* ZnAuCs₂O (space group P2₁/m, monoclinic): r²SCAN+rVV10 electric field gradient V_zz at Au -34.3 ×10²¹ V/m², EFG asymmetry parameter η at the Au site 0.78, magnitude of the Au quadrupole coupling constant 454 MHz, highest Au NQR frequency 249 MHz
* IrLu₃O₇ (space group P2₁/m, monoclinic): r²SCAN electric field gradient V_zz at Ir 18.5 ×10²¹ V/m², EFG asymmetry parameter η at the Ir site 0.61, magnitude of the Ir quadrupole coupling constant 366 MHz, highest Ir NQR frequency 194 MHz